PrIrSi (#129) / PBEsol (remark: without LO-TO splitting) / highest phonon wavenumber at q = 0 (without LO–TO splitting): 365 cm^-1
Mn2OsSi (#216) / HISS (remark: not the ground state; without LO-TO splitting) / highest phonon wavenumber at q = 0 (without LO–TO splitting): 309 cm^-1
BaSrGe4As4 (#10), at the lattice parameters of BaSrGe4P4 / r2SCAN+rVV10 (remark: without LO-TO splitting) / highest phonon wavenumber at q = 0 (without LO–TO splitting): 241 cm^-1
AgIn2PSe2 (#119) / LDA (remark: without LO-TO splitting) / highest phonon wavenumber at q = 0 (without LO–TO splitting): 318 cm^-1
MgCd2S2Te (#156), +3% (0001) biaxial strain / PBEsol (remark: without LO-TO splitting) / highest phonon wavenumber at q = 0 (without LO–TO splitting): 288 cm^-1
Cd8S6SeTe (R3m), -2% uniaxial strain along [0001] / Stillinger-Weber (force field) (remark: without LO-TO splitting) / highest phonon wavenumber at q = 0 (without LO–TO splitting): 377 cm^-1
CaPdRuGe2 (#119) / HISS (remark: without LO-TO splitting) / highest phonon wavenumber at q = 0 (without LO–TO splitting): 263 cm^-1
Al3N2P (P3m1) / rev-vdW-DF2 (remark: without LO-TO splitting) / highest phonon wavenumber at q = 0 (without LO–TO splitting): 697 cm^-1
In5NAs3Sb (#160), at a pressure of 0.5 GPa / PBEsol (remark: without LO-TO splitting) / highest phonon wavenumber at q = 0 (without LO–TO splitting): 497 cm^-1
ScAl5N6 (#157) / PBEsol (remark: without LO-TO splitting) / highest phonon wavenumber at q = 0 (without LO–TO splitting): 751 cm^-1
RhSn (#194) / PET-MAD-S 1.6 (machine-learned potential) (remark: without LO-TO splitting) / highest phonon wavenumber at q = 0 (without LO–TO splitting): 204 cm^-1
NbMnRuIr (#216), +0.5% (111) biaxial strain / PBEsol (remark: without LO-TO splitting) / highest phonon wavenumber at q = 0 (without LO–TO splitting): 231 cm^-1
Heusler Co2FeSi, uniaxial strain ε = -1.2% along [001] / r2SCAN (remark: without LO-TO splitting) / highest phonon wavenumber at q = 0 (without LO–TO splitting): 336 cm^-1
Cs2Mg2PBi (#99) / PBEsol (remark: without LO-TO splitting) / highest phonon wavenumber at q = 0 (without LO–TO splitting): 280 cm^-1
HfRu2B2 (#139), at a pressure of 12 GPa / PET-MAD-S 1.6 (machine-learned potential) (remark: without LO-TO splitting) / highest phonon wavenumber at q = 0 (without LO–TO splitting): 544 cm^-1
In3Ga2Sb5 (R3m) / r2SCAN (remark: without LO-TO splitting) / highest phonon wavenumber at q = 0 (without LO–TO splitting): 212 cm^-1